Computed values

1. Cs3Y(PO4)2 (space group No. 4), Cl_{O} center, 2a site at (0.43, 0.32, 0.99): HSE06 hybrid DFT trap level Et − Ev (+1/−1) 3.91 eV, trap depth Ec − Et (+1/−1) 2.35 eV
2. BaAl4O7 (space group Pnma), interstitial H: r2SCAN with HSE06 band edges (remark: further charges may be stable) trap level Et − Ev (+1/−1) 4.23 eV, trap depth Ec − Et (+1/−1) 1.80 eV
3. K2ZnSb(SH)S3 (space group No. 2), F_{S} center, 2i Wyckoff site with reduced coordinates (0.22, 0.61, 0.95): r2SCAN with HSE06 band edges trap level Et − Ev (+1/−1) 2.05 eV, trap depth Ec − Et (+1/−1) 1.64 eV
4. h-boron nitride, (B_{N} + C_{N}) complex: HSE06 hybrid DFT trap level Et − Ev (+1/0) 1.93 eV, trap depth Ec − Et (+1/0) 3.63 eV, trap level Et − Ev (0/−1) 3.03 eV, trap depth Ec − Et (0/−1) 2.52 eV, trap level Et − Ev (−1/−2) 4.66 eV, trap depth Ec − Et (−1/−2) 0.90 eV
5. SrCu2GeSe4 (space group No. 40), H_{i} center: HSE06 hybrid DFT trap level Et − Ev (+1/−1) 0.95 eV, trap depth Ec − Et (+1/−1) 0.74 eV
6. H-type La2Si2O7 (space group P-1), O vacancy, site 2i at 0.06 0.98 0.15: r2SCAN with HSE06 band edges (remark: further charges may be stable) trap level Et − Ev (+2/+1) 2.61 eV, trap depth Ec − Et (+2/+1) 4.23 eV, trap level Et − Ev (+1/0) 3.39 eV, trap depth Ec − Et (+1/0) 3.45 eV, trap level Et − Ev (0/−1) 5.92 eV, trap depth Ec − Et (0/−1) 0.92 eV
7. C9H10N4S2 (space group No. 2), Si_{N} center: HSE06 hybrid DFT trap level Et − Ev (+1/0) 1.34 eV, trap depth Ec − Et (+1/0) 2.87 eV, trap level Et − Ev (0/−1) 2.47 eV, trap depth Ec − Et (0/−1) 1.74 eV
8. Ba2BiInSe5 (space group No. 36), K_{Ba} center, 4a site at (0, 0.13, 0.37): DD-RSH-CAM trap level Et − Ev (+1/−1) 0.34 eV, trap depth Ec − Et (+1/−1) 1.69 eV
9. clinopyroxene magnesium metagermanate (space group No. 15), V_{O} center, 8f site at (0.12, 0.26, 0.12): DD-RSH-CAM (remark: further charges may be stable) trap level Et − Ev (+2/0) 3.37 eV, trap depth Ec − Et (+2/0) 3.26 eV
10. Be2Si2As3P (space group C2), Be on Si's site: r2SCAN with HSE06 band edges (remark: further charges may be stable) trap level Et − Ev (0/−1) 0.05 eV, trap depth Ec − Et (0/−1) 1.56 eV, trap level Et − Ev (−1/−2) 0.19 eV, trap depth Ec − Et (−1/−2) 1.41 eV
11. ordered Cd0.8Zn0.2S (space group No. 160), S_{Cd} center, 3a site at (0, 0, 0.2): HSE06 hybrid DFT trap level Et − Ev (+2/+1) 0.11 eV, trap depth Ec − Et (+2/+1) 2.09 eV, trap level Et − Ev (+1/0) 0.72 eV, trap depth Ec − Et (+1/0) 1.47 eV, trap level Et − Ev (0/−1) 1.82 eV, trap depth Ec − Et (0/−1) 0.38 eV
12. K2Zr(BO3)2 (space group No. 166), V_{Zr} center: r2SCAN with HSE06 band edges trap level Et − Ev (−3/−4) 2.93 eV, trap depth Ec − Et (−3/−4) 2.37 eV
13. Ho2Si4CN6 (space group No. 14), P_{Si} center, Wyck. 4e, frac. coords [0.5, 0.52, 0.25]: r2SCAN with HSE06 band edges (remark: further charges may be stable; 4f levels left out) trap level Et − Ev (+1/−1) 4.05 eV, trap depth Ec − Et (+1/−1) 0.38 eV
14. cinnabar-type mercury selenide, Se_{i} center: r2SCAN+rVV10 with HSE06 band edges trap level Et − Ev (+2/+1) 0.17 eV, trap depth Ec − Et (+2/+1) 1.25 eV, trap level Et − Ev (+1/0) 0.39 eV, trap depth Ec − Et (+1/0) 1.03 eV
15. CaAgP (space group No. 189), La_{Ca} center: HSE06 hybrid DFT trap level Et − Ev (+1/0) 0.15 eV, trap depth Ec − Et (+1/0) 0.00 eV
16. diamond (carbon), (Mg_{C} + O_{C}) complex: r2SCAN meta-GGA trap level Et − Ev (+2/+1) -0.06 eV, trap level Et − Ev (+1/0) 0.94 eV, trap level Et − Ev (0/−1) 1.77 eV, trap level Et − Ev (−1/−2) 3.44 eV
17. Nb2Ir2GaSb (space group No. 122), V_{Nb} center: r2SCAN with HSE06 band edges trap level Et − Ev (+1/0) 0.58 eV, trap depth Ec − Et (+1/0) 0.40 eV, trap level Et − Ev (0/−1) 0.65 eV, trap depth Ec − Et (0/−1) 0.32 eV, trap level Et − Ev (−1/−2) 0.66 eV, trap depth Ec − Et (−1/−2) 0.31 eV
18. wurtzite zinc sulfide (space group No. 186), S_{Zn} center: DD-RSH-CAM trap level Et − Ev (0/−1) 2.46 eV, trap depth Ec − Et (0/−1) 1.70 eV, trap level Et − Ev (−1/−2) 2.92 eV, trap depth Ec − Et (−1/−2) 1.23 eV
19. CaLaGa3S7 (space group No. 4), H_{i} center: HSE06 hybrid DFT trap level Et − Ev (+1/−1) 2.06 eV, trap depth Ec − Et (+1/−1) 1.27 eV
20. AgHg2BS4 (space group No. 31), V_{B} center: HSE06 hybrid DFT (remark: further charges may be stable) trap level Et − Ev (+1/−1) 1.06 eV, trap depth Ec − Et (+1/−1) 0.58 eV, trap level Et − Ev (−1/−3) 1.42 eV, trap depth Ec − Et (−1/−3) 0.22 eV
21. wurtzite aluminum nitride (space group No. 186), (Hf_{Al} + Zn_{Al}) complex: PBE0 trap level Et − Ev (+1/0) 0.77 eV, trap level Et − Ev (0/−1) 5.76 eV
22. Ga4SiO8 (space group No. 12), Mg_{Ga} center, 4i Wyckoff site with reduced coordinates (0.24, 0, 0.64): r2SCAN with HSE06 band edges (remark: further charges may be stable) trap level Et − Ev (0/−1) 1.31 eV, trap depth Ec − Et (0/−1) 3.29 eV
23. SrY2S4 (space group Cmcm), interstitial H: r2SCAN+rVV10 with HSE06 band edges (remark: further charges may be stable) trap level Et − Ev (+1/−1) 2.17 eV, trap depth Ec − Et (+1/−1) 0.07 eV
24. Tl3Cu3Ta2S8 (space group No. 5), Ta_{Cu} center, Wyckoff position 4c at (0.13, 0.25, 0.68): HSE06 hybrid DFT trap level Et − Ev (+2/+1) 0.59 eV, trap depth Ec − Et (+2/+1) 2.03 eV, trap level Et − Ev (+1/0) 1.37 eV, trap depth Ec − Et (+1/0) 1.25 eV, trap level Et − Ev (0/−1) 2.51 eV, trap depth Ec − Et (0/−1) 0.11 eV